Compound & Symmetry & System & Functional & Remark & ω_max(Γ) [1/cm] \\
\hline
Sc₃ZnC & #63 & - & PBEsol & without LO-TO splitting & 486 \\
MnCo4Al2Ga & Pmmm & - & PBEsol & without LO-TO splitting & 373 \\
C₇H₉N & #15 & under an applied pressure of 6 GPa & PET-MAD-S 1.6+D3(BJ) (machine-learned potential) & without LO-TO splitting & 3202 \\
Tl₅CuO₂Te & #123 & - & PBEsol & without LO-TO splitting & 609 \\
Li₂MgCoN₂ & #160 & - & PET-OMat-S (machine-learned potential) & not the ground state; without LO-TO splitting & 572 \\
MgScHf & #107 & - & MACE-MPA-0 (machine-learned potential) & without LO-TO splitting & 227 \\
ZrPo & #194 & uniaxially strained by +1% along [1-100] & HSE06 & without LO-TO splitting & 177 \\
CdPtAu6 & I4/mmm & - & MACE-MPA-0 (machine-learned potential) & without LO-TO splitting & 140 \\
Hg7S6Te & R-3m & - & PET-MAD-S 1.6 (machine-learned potential) & without LO-TO splitting & 239 \\
NbV₅C₃ & #157 & - & PET-OMAD-S (machine-learned potential) & without LO-TO splitting & 737 \\
InSnSb & #216 & - & PBEsol & without LO-TO splitting & 104 \\
Fe₂PtPd & #47 & - & PET-OMat-S (machine-learned potential) & without LO-TO splitting & 255 \\